Relaxed structures from a DFT study of the reaction O-Ge(OEt)3* + H2O → O-Ge(OH)(OEt)2* + EtOH (co-reactant's ligand exchange; following O-H* + Ge(OEt)4 → O-Ge(OEt)3* + EtOH; the grafted Ge is bonded to one O of the surface) on α-cristobalite SiO2(101) with 4.9 single silanols per nm²

They can include metastable forms, forms that only their symmetry keeps from distorting, and reference structures, such as a clean host or a free molecule. Many lattices were held, and may come from another functional. Learned potentials proposed many of the starting structures, and made any amorphous part.

A slab (4 C, 1 Ge, 26 H, 67 O and 32 Si atoms), relaxed in r2SCAN+rVV10 with the first 40 atoms held:
130
Lattice="12.8567 0 0 -2.0524 12.6918 0 0 0 27.5" pbc="T T F"
H 7.08 2.814 6
H 3.353 5.987 6
H -0.375 9.16 6
H 8.755 12.333 6
H 1.73 0.184 6.474
H 10.859 3.357 6.474
H 7.132 6.53 6.474
H 3.405 9.703 6.474
O 5.86 1.102 7.332
O 2.133 4.275 7.332
O 11.262 7.448 7.332
O 7.535 10.621 7.332
Si 6.589 2.542 7.355
Si 2.862 5.715 7.355
Si -0.866 8.888 7.355
Si 8.264 12.061 7.355
Si 2.254 0.295 7.843
O 9.267 0.518 7.773
Si 11.383 3.467 7.843
O 5.539 3.691 7.773
Si 7.656 6.64 7.843
O 1.812 6.864 7.773
Si 3.929 9.813 7.843
O 10.941 10.037 7.773
O 0 2.816 7.898
O 9.129 5.989 7.898
O 5.402 9.162 7.898
O 1.675 12.335 7.898
Si 5.232 0.017 8.345
O 2.383 1.84 8.29
Si 1.505 3.19 8.345
O 11.512 5.013 8.29
Si 10.634 6.363 8.345
O 7.785 8.186 8.29
Si 6.907 9.536 8.345
O 4.058 11.358 8.29
O 7.806 2.577 8.414
O 4.078 5.75 8.414
O 0.351 8.923 8.414
O 9.481 12.096 8.414
Si 9.11 1.722 8.846
Si 10.774 11.237 8.85
O 10.409 2.68 8.864
Si 5.379 4.893 8.854
O 6.68 5.85 8.865
Si 1.649 8.066 8.854
O 2.956 9.017 8.867
O -0.773 12.186 8.868
O 5.252 0.63 9.839
O 1.548 3.823 9.83
O 10.662 7.017 9.819
O 6.932 10.151 9.834
O 8.947 1.15 10.345
O 10.509 10.661 10.334
O 5.2 4.324 10.357
O 1.436 7.501 10.355
O 0.13 2.127 11.237
O 9.18 5.363 11.211
Si 4.6 0.387 11.294
Si 0.895 3.554 11.277
Si 9.987 6.766 11.257
O 5.462 8.552 11.326
Si 6.275 9.953 11.289
O 1.754 11.669 11.287
O 3.598 1.609 11.627
O -0.143 4.748 11.61
O 8.975 7.97 11.611
O 5.298 11.203 11.577
Si 11.058 10.83 11.846
Si 9.447 1.396 11.866
Si 5.675 4.539 11.892
Si 1.912 7.683 11.892
O -0.335 10.168 11.937
O 10.904 0.762 12.133
O 7.15 3.931 12.147
O 3.386 7.059 12.097
O 9.565 2.965 12.223
O -1.641 12.387 12.249
O 5.778 6.108 12.273
O 2.034 9.236 12.325
O 5.771 0.419 12.415
Si 12.464 1.088 12.374
O 2.043 3.572 12.419
Si 8.698 4.32 12.36
O 11.148 6.745 12.384
Si 4.912 7.467 12.402
O 7.446 9.972 12.406
Si 1.163 10.604 12.364
Si -0.393 5.877 12.745
Si 5.089 12.312 12.737
O 8.376 0.66 12.82
Si 3.377 2.725 12.783
O 4.637 3.744 12.844
O 0.875 6.876 12.841
Si 8.752 9.089 12.764
O 10.039 10.066 12.848
O -0.153 1.759 13.842
O 8.936 5.001 13.826
O 1.204 11.289 13.824
O 5.011 8.089 13.91
H 9.851 4.97 14.146
H 0.747 1.68 14.192
O 3.074 2.03 14.217
O -0.76 5.158 14.163
H 5.908 8.272 14.222
O 8.406 8.371 14.185
O 4.996 11.551 14.151
H -0.374 4.289 14.328
H 8.714 7.464 14.304
H 3.624 1.288 14.522
H 6.304 2.426 14.524
H 1.678 10.817 14.538
H 3.457 9.527 15.074
H 7.322 12.068 15.299
H 7.548 1.546 15.44
C 6.671 2.196 15.527
O 3.012 10.233 15.572
Ge 4.058 11.66 15.626
O 5.05 0.36 15.737
H 7 3.131 15.989
H 6.195 10.011 16.183
H 8.434 11.085 16.263
C 7.53 11.7 16.307
C 5.591 1.554 16.367
H 4.731 2.22 16.477
C 6.376 10.878 16.833
O 5.176 11.673 16.967
H 7.722 12.553 16.962
H 5.961 1.298 17.364
H 6.587 10.495 17.835

A slab (4 C, 1 Ge, 26 H, 67 O and 32 Si atoms), relaxed in r2SCAN+rVV10 with the first 40 atoms held:
130
Lattice="12.8567 0 0 -2.0524 12.6918 0 0 0 27.5" pbc="T T F"
H 7.08 2.814 6
H 3.353 5.987 6
H -0.375 9.16 6
H 8.755 12.333 6
H 1.73 0.184 6.474
H 10.859 3.357 6.474
H 7.132 6.53 6.474
H 3.405 9.703 6.474
O 5.86 1.102 7.332
O 2.133 4.275 7.332
O 11.262 7.448 7.332
O 7.535 10.621 7.332
Si 6.589 2.542 7.355
Si 2.862 5.715 7.355
Si -0.866 8.888 7.355
Si 8.264 12.061 7.355
Si 2.254 0.295 7.843
O 9.267 0.518 7.773
Si 11.383 3.467 7.843
O 5.539 3.691 7.773
Si 7.656 6.64 7.843
O 1.812 6.864 7.773
Si 3.929 9.813 7.843
O 10.941 10.037 7.773
O 0 2.816 7.898
O 9.129 5.989 7.898
O 5.402 9.162 7.898
O 1.675 12.335 7.898
Si 5.232 0.017 8.345
O 2.383 1.84 8.29
Si 1.505 3.19 8.345
O 11.512 5.013 8.29
Si 10.634 6.363 8.345
O 7.785 8.186 8.29
Si 6.907 9.536 8.345
O 4.058 11.358 8.29
O 7.806 2.577 8.414
O 4.078 5.75 8.414
O 0.351 8.923 8.414
O 9.481 12.096 8.414
Si 9.11 1.723 8.846
Si 10.773 11.237 8.849
O 10.409 2.681 8.863
Si 5.379 4.893 8.854
O 6.68 5.849 8.865
Si 1.648 8.066 8.854
O 2.956 9.016 8.868
O -0.773 12.185 8.868
O 5.258 0.628 9.84
O 1.548 3.824 9.829
O 10.679 7.014 9.817
O 6.92 10.145 9.841
O 8.95 1.154 10.347
O 10.498 10.662 10.331
O 5.199 4.326 10.358
O 1.429 7.5 10.353
O 0.141 2.113 11.232
O 9.181 5.357 11.192
Si 9.993 6.756 11.246
Si 4.606 0.376 11.294
Si 0.898 3.546 11.275
O 5.462 8.542 11.341
Si 6.283 9.94 11.307
O 1.767 11.654 11.276
O 3.598 1.594 11.626
O -0.147 4.733 11.612
O 8.981 7.964 11.58
O 5.313 11.188 11.629
Si 11.056 10.82 11.841
Si 9.452 1.403 11.865
Si 5.674 4.532 11.894
Si 1.906 7.674 11.89
O -0.334 10.16 11.908
O 10.907 0.766 12.134
O 7.153 3.928 12.143
O 3.38 7.047 12.083
O 9.573 2.973 12.224
Si 8.7 4.324 12.349
O 5.772 6.098 12.288
O 2.028 9.226 12.331
O -1.645 12.374 12.254
O 5.772 0.407 12.42
Si 12.47 1.082 12.373
O 2.048 3.567 12.413
O 11.144 6.731 12.383
Si 4.902 7.455 12.408
O 7.458 9.941 12.42
Si 1.158 10.595 12.351
Si -0.396 5.864 12.745
O 8.377 0.679 12.822
Si 3.376 2.712 12.78
O 4.641 3.725 12.842
O 0.872 6.864 12.838
Si 8.769 9.057 12.758
O 10.048 10.045 12.845
Si 5.098 12.323 12.763
O -0.143 1.758 13.838
O 8.936 5.022 13.808
O 1.176 11.288 13.806
O 4.973 8.072 13.92
H 9.849 4.984 14.135
H 0.76 1.684 14.183
O 3.062 2.019 14.212
O -0.762 5.144 14.162
H 8.719 7.368 14.223
O 8.462 8.298 14.164
O 5.02 11.622 14.211
H -0.388 4.268 14.318
H 5.861 8.207 14.277
H 3.608 1.273 14.52
H 6.25 2.44 14.531
H 1.655 10.824 14.523
H 3.43 9.531 15.117
H 7.477 1.585 15.487
C 6.586 2.221 15.547
H 6.593 10.003 15.477
O 2.963 10.26 15.56
Ge 4.012 11.678 15.64
O 4.977 0.369 15.703
H 6.885 3.163 16.015
H 6.813 12.372 16.171
C 5.488 1.565 16.353
H 4.621 2.225 16.44
C 6.95 10.245 16.483
H 8.042 10.21 16.452
C 6.477 11.619 16.895
O 5.045 11.681 17.048
H 6.598 9.484 17.184
H 5.83 1.308 17.359
H 6.874 11.894 17.876

A slab (4 C, 1 Ge, 26 H, 67 O and 32 Si atoms), relaxed in r2SCAN+rVV10 with the first 40 atoms held:
130
Lattice="12.8567 0 0 -2.0524 12.6918 0 0 0 27.5" pbc="T T F"
H 7.08 2.814 6
H 3.353 5.987 6
H -0.375 9.16 6
H 8.755 12.333 6
H 1.73 0.184 6.474
H 10.859 3.357 6.474
H 7.132 6.53 6.474
H 3.405 9.703 6.474
O 5.86 1.102 7.332
O 2.133 4.275 7.332
O 11.262 7.448 7.332
O 7.535 10.621 7.332
Si 6.589 2.542 7.355
Si 2.862 5.715 7.355
Si -0.866 8.888 7.355
Si 8.264 12.061 7.355
Si 2.254 0.295 7.843
O 9.267 0.518 7.773
Si 11.383 3.467 7.843
O 5.539 3.691 7.773
Si 7.656 6.64 7.843
O 1.812 6.864 7.773
Si 3.929 9.813 7.843
O 10.941 10.037 7.773
O 0 2.816 7.898
O 9.129 5.989 7.898
O 5.402 9.162 7.898
O 1.675 12.335 7.898
Si 5.232 0.017 8.345
O 2.383 1.84 8.29
Si 1.505 3.19 8.345
O 11.512 5.013 8.29
Si 10.634 6.363 8.345
O 7.785 8.186 8.29
Si 6.907 9.536 8.345
O 4.058 11.358 8.29
O 7.806 2.577 8.414
O 4.078 5.75 8.414
O 0.351 8.923 8.414
O 9.481 12.096 8.414
Si 9.108 1.721 8.849
Si 5.378 4.89 8.848
Si 10.774 11.237 8.848
O 10.408 2.679 8.864
O 6.679 5.848 8.866
Si 1.652 8.067 8.859
O 2.956 9.021 8.866
O -0.774 12.186 8.868
O 5.25 0.647 9.832
O 1.543 3.83 9.824
O 10.677 7.012 9.82
O 6.901 10.177 9.829
O 5.192 4.272 10.329
O 10.505 10.653 10.329
O 8.943 1.145 10.35
O 1.48 7.517 10.372
O 0.143 2.12 11.236
O 9.225 5.327 11.202
Si 4.603 0.387 11.287
Si 0.898 3.553 11.271
Si 10.01 6.743 11.257
O 5.498 8.52 11.295
Si 6.281 9.937 11.298
O 1.791 11.65 11.254
O 3.582 1.588 11.642
O -0.144 4.742 11.613
O 8.982 7.934 11.609
O 5.275 11.137 11.691
Si 11.072 10.815 11.835
Si 9.453 1.364 11.872
Si 5.691 4.49 11.852
Si 1.95 7.698 11.916
O -0.315 10.162 11.904
O 10.916 0.739 12.123
O 7.172 3.887 12.094
O 9.576 2.931 12.249
O 5.808 6.06 12.187
O 3.426 7.089 12.158
O -1.634 12.371 12.242
Si 8.712 4.29 12.342
O 5.784 0.434 12.397
Si 12.475 1.074 12.368
O 2.058 3.591 12.397
O 11.167 6.741 12.389
Si 4.984 7.433 12.388
O 2.039 9.249 12.369
O 7.48 9.958 12.384
Si 1.172 10.621 12.353
Si -0.369 5.876 12.747
O 8.394 0.612 12.832
Si 3.374 2.726 12.781
O 4.665 3.711 12.83
O 0.902 6.871 12.84
Si 8.774 9.066 12.75
O 10.07 10.029 12.84
Si 5.069 12.307 12.789
O -0.14 1.744 13.836
O 8.918 4.988 13.807
O 1.156 11.385 13.766
O 5.227 7.995 13.891
H 9.827 4.958 14.141
H 0.764 1.675 14.178
O 3.033 2.087 14.227
O -0.723 5.163 14.172
H 6.147 8.153 14.15
O 8.408 8.349 14.17
H 6.648 2.566 14.302
H -0.349 4.287 14.326
H 8.731 7.448 14.296
O 4.886 11.662 14.264
H 3.667 1.463 14.633
H 1.602 11.06 14.578
H 3.603 9.195 14.951
H 1.14 8.742 15.185
H 7.721 1.734 15.447
C 6.905 2.459 15.358
O 5.081 0.836 15.621
H 7.28 3.423 15.714
Ge 3.928 12.02 15.691
C 3.069 9.415 15.878
O 2.66 10.815 15.877
H 2.111 7.507 15.989
C 1.832 8.564 16.013
H 4.91 2.794 16.106
C 5.697 2.037 16.158
H 3.753 9.254 16.719
H 5.927 11.798 16.759
H 1.314 8.769 16.952
O 5.031 11.996 17.054
H 5.948 1.868 17.21

A slab (4 C, 1 Ge, 26 H, 67 O and 32 Si atoms), relaxed in r2SCAN+rVV10 with the first 40 atoms held:
130
Lattice="12.8567 0 0 -2.0524 12.6918 0 0 0 27.5" pbc="T T F"
H 7.08 2.814 6
H 3.353 5.987 6
H -0.375 9.16 6
H 8.755 12.333 6
H 1.73 0.184 6.474
H 10.859 3.357 6.474
H 7.132 6.53 6.474
H 3.405 9.703 6.474
O 5.86 1.102 7.332
O 2.133 4.275 7.332
O 11.262 7.448 7.332
O 7.535 10.621 7.332
Si 6.589 2.542 7.355
Si 2.862 5.715 7.355
Si -0.866 8.888 7.355
Si 8.264 12.061 7.355
Si 2.254 0.294 7.843
O 9.266 0.518 7.774
Si 11.383 3.467 7.843
O 5.539 3.691 7.774
Si 7.656 6.64 7.843
O 1.812 6.864 7.774
Si 3.929 9.813 7.843
O 10.942 10.037 7.774
O 0 2.816 7.898
O 9.129 5.989 7.898
O 5.402 9.162 7.898
O 1.675 12.335 7.898
Si 5.232 0.017 8.345
O 2.383 1.84 8.29
Si 1.505 3.19 8.345
O 11.512 5.013 8.29
Si 10.634 6.363 8.345
O 7.785 8.186 8.29
Si 6.907 9.536 8.345
O 4.058 11.358 8.29
O 7.806 2.577 8.414
O 4.078 5.75 8.414
O 0.351 8.923 8.414
O 9.48 12.096 8.414
Si 9.109 1.721 8.849
Si 5.379 4.89 8.849
Si 10.774 11.237 8.849
O 10.409 2.679 8.866
O 6.679 5.849 8.867
Si 1.652 8.067 8.858
O 2.956 9.021 8.867
O -0.774 12.187 8.869
O 5.251 0.645 9.833
O 1.542 3.83 9.825
O 10.676 7.013 9.82
O 6.904 10.176 9.83
O 8.945 1.142 10.349
O 5.195 4.28 10.335
O 10.508 10.653 10.329
O 1.473 7.511 10.368
O 0.14 2.126 11.242
O 9.222 5.333 11.205
Si 4.604 0.391 11.29
Si 0.897 3.557 11.274
Si 10.008 6.748 11.257
O 5.495 8.523 11.297
Si 6.281 9.939 11.298
O 1.785 11.657 11.262
O 3.587 1.596 11.642
O -0.142 4.749 11.615
O 8.982 7.941 11.608
O 5.276 11.142 11.685
Si 11.074 10.817 11.836
Si 9.454 1.366 11.87
Si 5.693 4.5 11.859
Si 1.948 7.696 11.908
O -0.315 10.162 11.912
O 10.917 0.74 12.125
O 7.172 3.896 12.104
O 3.422 7.081 12.143
O 9.575 2.933 12.242
O 5.808 6.069 12.201
O -1.63 12.374 12.238
Si 8.715 4.293 12.346
O 5.785 0.435 12.4
Si 12.476 1.075 12.371
O 2.058 3.594 12.399
O 11.165 6.747 12.389
Si 4.975 7.439 12.389
O 2.044 9.248 12.353
O 7.476 9.96 12.388
Si 1.174 10.618 12.355
Si -0.371 5.883 12.748
O 8.395 0.615 12.83
Si 3.376 2.733 12.782
O 4.665 3.72 12.834
O 0.901 6.877 12.84
Si 8.773 9.071 12.752
O 10.068 10.037 12.84
Si 5.072 12.308 12.787
O -0.139 1.735 13.842
O 8.93 4.983 13.812
O 1.171 11.363 13.779
O 5.195 8.01 13.893
H 9.844 4.959 14.136
H 0.768 1.67 14.18
O 3.039 2.089 14.227
O -0.731 5.175 14.174
H 6.112 8.171 14.159
O 8.411 8.355 14.172
H 6.689 2.563 14.29
H -0.331 4.315 14.348
H 8.741 7.458 14.303
O 4.898 11.659 14.261
H 3.675 1.466 14.631
H 1.625 11.012 14.576
H 1.432 8.574 15.071
C 6.945 2.447 15.345
H 7.753 1.711 15.428
H 3.838 9.143 15.364
O 5.105 0.84 15.613
H 7.332 3.404 15.706
Ge 3.945 12.02 15.69
O 2.683 10.811 15.888
C 5.733 2.038 16.144
H 4.953 2.802 16.089
C 1.888 8.554 16.064
C 3.108 9.438 16.124
H 2.173 7.52 16.276
H 1.142 8.867 16.799
H 5.949 11.82 16.755
H 3.581 9.394 17.111
O 5.048 11.994 17.053
H 5.981 1.871 17.197

A slab (4 C, 1 Ge, 26 H, 67 O and 32 Si atoms), relaxed in r2SCAN+rVV10 with the first 40 atoms held:
130
Lattice="12.8567 0 0 -2.0524 12.6918 0 0 0 27.5" pbc="T T F"
H 7.08 2.814 6
H 3.353 5.987 6
H -0.375 9.16 6
H 8.755 12.333 6
H 1.73 0.184 6.474
H 10.859 3.357 6.474
H 7.132 6.53 6.474
H 3.405 9.703 6.474
O 5.86 1.102 7.332
O 2.133 4.275 7.332
O 11.262 7.448 7.332
O 7.535 10.621 7.332
Si 6.589 2.542 7.355
Si 2.862 5.715 7.355
Si -0.866 8.888 7.355
Si 8.264 12.061 7.355
Si 2.254 0.294 7.843
O 9.266 0.518 7.774
Si 11.383 3.467 7.843
O 5.539 3.691 7.774
Si 7.656 6.64 7.843
O 1.812 6.864 7.774
Si 3.929 9.813 7.843
O 10.942 10.037 7.774
O 0 2.816 7.898
O 9.129 5.989 7.898
O 5.402 9.162 7.898
O 1.675 12.335 7.898
Si 5.232 0.017 8.345
O 2.383 1.84 8.29
Si 1.505 3.19 8.345
O 11.512 5.013 8.29
Si 10.634 6.363 8.345
O 7.785 8.186 8.29
Si 6.907 9.536 8.345
O 4.058 11.358 8.29
O 7.806 2.577 8.414
O 4.078 5.75 8.414
O 0.351 8.923 8.414
O 9.48 12.096 8.414
Si 1.643 8.063 8.849
Si 9.107 1.722 8.851
O 10.41 2.676 8.865
Si 5.377 4.892 8.858
O 6.68 5.849 8.865
O 2.955 9.011 8.871
Si 10.782 11.24 8.851
O -0.772 12.194 8.868
O 5.272 0.639 9.836
O 1.555 3.849 9.814
O 10.663 7.019 9.818
O 6.921 10.117 9.852
O 1.351 7.486 10.326
O 8.935 1.159 10.356
O 5.195 4.315 10.358
O 10.588 10.677 10.355
O 0.154 2.116 11.176
Si 0.9 3.554 11.25
O 9.215 5.344 11.215
Si 4.648 0.358 11.294
Si 10.017 6.749 11.265
Si 6.303 9.915 11.329
O 1.854 11.61 11.268
O 5.523 8.51 11.436
O 3.593 1.532 11.646
O -0.158 4.718 11.607
O 9.004 7.951 11.643
O 5.318 11.158 11.631
O 3.397 6.949 11.843
Si 1.931 7.61 11.83
Si 9.446 1.387 11.876
Si 5.675 4.507 11.897
Si -1.731 10.866 11.872
O 10.92 0.767 12.104
O 7.161 3.91 12.116
O -0.263 10.236 12.055
Si 12.473 1.122 12.342
O 9.562 2.95 12.262
O 5.767 6.06 12.319
O 2.085 9.16 12.271
O -1.618 12.424 12.287
O 5.811 0.404 12.421
O 2.061 3.567 12.374
Si 8.699 4.313 12.362
O 11.188 6.744 12.379
Si 4.847 7.393 12.414
O 7.511 9.983 12.416
Si 1.287 10.557 12.367
Si -0.369 5.852 12.747
O 8.418 0.607 12.847
Si 3.368 2.693 12.756
O 4.653 3.669 12.836
O 0.925 6.818 12.826
Si 8.822 9.101 12.763
O 10.099 10.084 12.849
Si 5.112 12.279 12.782
O -0.16 1.858 13.783
O 8.91 5.026 13.816
O 1.452 11.221 13.848
O 4.623 7.903 13.911
H 0.748 1.824 14.125
O 2.982 2.012 14.188
H 9.816 4.996 14.161
O -0.74 5.133 14.161
O 8.564 8.425 14.232
O 4.891 11.569 14.211
H -0.421 4.23 14.283
H 8.616 7.461 14.286
H 2.266 11.013 14.323
H 8.44 12.135 14.332
H 3.393 1.165 14.4
H 5.253 8.41 14.465
H 7.12 9.175 15.141
H 8.648 10.738 15.412
C 8.442 11.816 15.381
O 6.218 9.362 15.468
H 5.392 0.456 15.572
Ge 5.791 11.058 15.645
H 10.479 12.359 15.749
O 7.156 12.1 15.968
H 11.363 0.938 16.143
C 9.491 12.554 16.174
C 5.107 0.283 16.614
H 2.218 12.27 16.641
H 4.769 1.234 17.036
O 4.647 11.138 16.953
H 9.484 12.222 17.215
H 7.121 0.448 17.391
C 4.226 12.437 17.412
H 3.942 12.295 18.458
